DFT results

FeCl2 (R-3m), -0.75% biaxial strain in the (0001) plane by LDA (VWN) -> N(E) within ~0.2 eV of EF 0.797 states/eV per atom, mean Fermi velocity ⟨vF⟩ 1.456 10⁵ m/s, near-EF spin polarization -100 %, largest local spin magnetic moment μ_spin 3.488 μ_B [measured: unstrained FeCl2 (R-3m): ordered moment 4.2 μB (for Fe, 4.2 K)]